Simulation summary

Ir self-diffusion along the coincidence interface of Ir(111) with bcc Ta(110), near-coincidence match 6:5, rotated through 19.5°, Ta layer strained in plane by 0.8% and -1.3% by PBEsol (remark: the same calculation in r2SCAN missed its lab check; an idealized interface; metastable, as the host can rebuild around the defect) → V_Ir migration barrier along [-101] 1.49 eV, V_Ir migration barrier along [1-21] 1.53 eV